DFT results

Q: What does r2SCAN give for AlAg3 (space group Pm-3m)?
A: The bulk modulus is 110 GPa.